At the optB88-vdW//rev-vdW-DF2 level, the reaction (CH3)3CNH2* → (CH3)3CNH* + H* on Mo(110) precovered with 1.8 CH2CHCHCH2 per nm² (1.12 nm² cell) (remark: the same calculation in rev-vdW-DF2 missed its lab check on clean surfaces' barriers; the layer has a lower arrangement that the search missed; any barrier to entering the layer is left out) shows a transition-state level on the energy profile, with the gas-phase reactant as zero of -0.56 eV.